DFT results

* cubic Y2O3 (space group Ia-3), N on O's site next to Si on Y's site, charge -1, spin 1/2, on the Y site with 6 O at a mean 2.28 Å, about C1 symmetry, nucleus: Y with 6 O at 2.22 to 2.78 Å, 3.89 Å from the atom with the most spin: HSE06 (remark: hardly checked against measurements for such a metal; this charge is never the stable one; the orbital term is left out, and may be large; the isotropic part lacks core polarization) A_iso(⁸⁹Y) -67.5 MHz, axial component b of the ⁸⁹Y hyperfine tensor (where A∥ = a + 2b) -5.24 MHz
* m-HfO2, Hf-site Y next to Hf-site Si, charge 0, spin 1/2, about C1 symmetry, nucleus: Y with 7 O at 2.14 to 2.77 Å, part of the defect, 4.58 Å from the atom with the most spin: PBEsol on HSE06 geometries (remark: a lower, rearranged state exists; the isotropic part lacks core polarization) A_iso(⁸⁹Y) -3.41 MHz, axial component b of the ⁸⁹Y hyperfine tensor (where A∥ = a + 2b) -0.88 MHz